With PBEsol, we obtain for Ir3Ti4 [R-3] a volume per atom of 15 A^3/atom.

With PBEsol, we obtain for Ge2SbTe4 [C2/m] a volume per atom of 29 A^3/atom.

With EAM (force field), we obtain for NiAu5 [C2/m] (remark: doubtful: it relaxed to a cell whose proportions differ from the given one's by over 8%) a volume per atom of 16 A^3/atom.

Calculations on Ca4InSnGe4 [P4/m] with SevenNet-l3i5 (machine-learned potential) yield a volume per atom of 25 A^3/atom.